Computed values

DFT (r2SCAN) gives CaP2S4 [I4/m] (on the lattice of CaB2S4) an avg. NN distance rNN of 2.382 angstrom and a mean P-site bond distance (CN = 4) of 2.315 angstrom.
DFT-PBEsol gives UWB4 [Cmmm, orthorhombic] (+3% biaxial strain in (001), no Poisson relaxation) an avg. NN distance rNN of 2.030 angstrom, a minimum first-shell distance around U of 2.695 angstrom and a longest U–neighbour distance in the first coordination sphere of 3.200 angstrom.
DFT (r2SCAN) predicts that Mo2C [Pnma] (on the lattice of Nb2C) has an avg. NN distance rNN of 2.150 angstrom and a mean Mo-site bond distance (CN = 3) of 2.176 angstrom.
hybrid DFT (HSE06) gives SrPdO3 [P6_3/mmc, hexagonal] (same cell size and shape as BaPdO3) an avg. NN distance rNN of 2.170 angstrom and a mean Sr-site bond distance (CN = 18) of 3.191 angstrom.
DFT (r2SCAN) gives IrCu7 [P4/mmm] (+3.6% shear strain between [100] and [001]) an avg. NN distance rNN of 2.494 angstrom, a minimum first-shell distance around Ir of 2.552 angstrom and a longest Ir–neighbour distance in the first coordination sphere of 2.633 angstrom.
DFT-PBEsol gives Ti5C4 [I4/m] (on the lattice of Ti5N4) an avg. NN distance rNN of 2.032 angstrom and a mean C-site bond distance (CN = 6) of 2.092 angstrom.
DFT (r2SCAN) predicts that a two-dimensional crystal of TaSSe (same cell size and shape as MoSSe) has an avg. NN distance rNN of 2.479 angstrom, a thickness d from the bottommost to the topmost atom of 3.304 angstrom and a mean Ta-site bond distance (CN = 6) of 2.501 angstrom.
DFT (r2SCAN) predicts that VCu [P4/mmm, tetragonal] (same cell size and shape as VNi) has an avg. NN distance rNN of 2.498 angstrom and a mean Cu-site bond distance (CN = 12) of 2.540 angstrom.
DFT (r2SCAN) predicts that SrCuO2 [P4/mmm, tetragonal] (same cell size and shape as SrAgO2) has an avg. NN distance rNN of 2.249 angstrom and a mean Cu-site bond distance (CN = 4) of 2.101 angstrom.
DFT-PBEsol predicts that Mn3Co3Ni2 [Immm, orthorhombic] (+3% biaxial strain in (100), no Poisson relaxation) has an avg. NN distance rNN of 2.453 angstrom, a minimum first-shell distance around Mn of 2.439 angstrom and a longest Mn–neighbour distance in the first coordination sphere of 2.922 angstrom.
DFT-PBEsol gives Mg2Co2Si [P4/mbm] (on the lattice of Mg2Co2Ge) an avg. NN distance rNN of 2.415 angstrom and a mean Si-site bond distance (CN = 4) of 2.272 angstrom.
rev-vdW-DF2 gives ZrOI2 [R3m, rhombohedral] (same cell size and shape as ThOI2) an avg. NN distance rNN of 2.741 angstrom and a mean Zr-site bond distance (CN = 3) of 2.329 angstrom.
hybrid DFT (HSE06) predicts that Mn3S2Te [P6_3mc, hexagonal] (same cell size and shape as Mg3S2Te) has an avg. NN distance rNN of 2.503 angstrom and a mean Mn-site bond distance (CN = 4) of 2.571 angstrom.
HSE06+D3 gives Hf2PtSe3Te3 [Cm, monoclinic] (uniaxial strain ∥ [100]: +1.6%, transverse dimensions constant) an avg. NN distance rNN of 2.635 angstrom, a minimum first-shell distance around Pt of 2.523 angstrom and a longest Pt–neighbour distance in the first coordination sphere of 2.705 angstrom.
DFT (r2SCAN) gives NiSi [Pmmn, orthorhombic] ([100], [001] shear strain component = +3.6%) an avg. NN distance rNN of 2.333 angstrom, a minimum first-shell distance around Ni of 2.333 angstrom and a longest Ni–neighbour distance in the first coordination sphere of 2.694 angstrom.
DFT (r2SCAN) predicts that TaIr [Pnma, orthorhombic] (same cell size and shape as TaCo) has an avg. NN distance rNN of 2.486 angstrom and a mean Ir-site bond distance (CN = 11) of 2.654 angstrom.
hybrid DFT (HSE06) predicts that ordered Ta1.5Nb0.5O5 [Cm, monoclinic] (+1.6% biaxial strain in (001), no Poisson relaxation) has an avg. NN distance rNN of 1.944 angstrom, a minimum first-shell distance around O of 1.870 angstrom and a longest O–neighbour distance in the first coordination sphere of 2.194 angstrom.
DFT-PBEsol gives NiCo6Ge [P-6m2, hexagonal] (+1.5% biaxial strain in (0001), no Poisson relaxation) an avg. NN distance rNN of 2.475 angstrom, a minimum first-shell distance around Co of 2.472 angstrom and a longest Co–neighbour distance in the first coordination sphere of 2.553 angstrom.
hybrid DFT (HSE06) gives wurtzite BP ([1-100], [11-20] shear strain component = +4.5%) an avg. NN distance rNN of 1.932 angstrom, a minimum first-shell distance around P of 1.932 angstrom and a longest P–neighbour distance in the first coordination sphere of 1.973 angstrom.
DFT (r2SCAN) gives orthorhombic BaSiO3 (+2.4% biaxial strain in (001), no Poisson relaxation) an avg. NN distance rNN of 1.824 angstrom, a minimum first-shell distance around Ba of 2.629 angstrom and a longest Ba–neighbour distance in the first coordination sphere of 3.054 angstrom.
hybrid DFT (HSE06) predicts that SrInGaO4 [Imma, orthorhombic] (same cell size and shape as BaInGaO4) has an avg. NN distance rNN of 2.138 angstrom and a mean Sr-site bond distance (CN = 4) of 2.369 angstrom.
DFT (r2SCAN) gives Fe5Co2Ni5 [C2/m, monoclinic] ([010], [001] shear strain component = +2.25%) an avg. NN distance rNN of 2.436 angstrom, a minimum first-shell distance around Co of 2.410 angstrom and a longest Co–neighbour distance in the first coordination sphere of 2.604 angstrom.
DFT (r2SCAN) predicts that Sc3Au2Zn2In2 [Cm, monoclinic] (same cell size and shape as Sc3Au2Al2Zn2) has an avg. NN distance rNN of 2.628 angstrom and an average distance from the In site to its first coordination shell of 2.930 angstrom.
hybrid DFT (HSE06) predicts that BeCdSiO4 [I-4, tetragonal] (same cell size and shape as BeCdGeO4) has an avg. NN distance rNN of 1.739 angstrom and a mean Si-site bond distance (CN = 4) of 1.647 angstrom.